First-principles data

Compound, System, Theory, Remark, Bader charge of the attacked Zn [e], Bader charge of the leaving O [e], Bader charge of the molecule's N [e], Bader charge of the transferred H [e]
ZnSnO₃ in the amorphous state, "reaction Zn-O + NH3 → Zn-NH2 + H-O of one molecule with one Zn-O bond, product, representative 1.91 Å bond, attacked Zn with 4 O neighbours, leaving O with 2 Zn + 1 Sn neighbours at 103° and 117° to the bond", r²SCAN+rVV10, a learned potential made the glass; other bonds change too, 1.24, -1.27, -1.34, 0.62